Computed values

DFT-PBEsol run on TaNbGa (I4mm) finished: theoretical bandgap = 0.00 eV
DFT-PBEsol run on LiYbAg2SbP (P-3m1), 2 + 2 superlattice finished: theoretical bandgap = 0.00 eV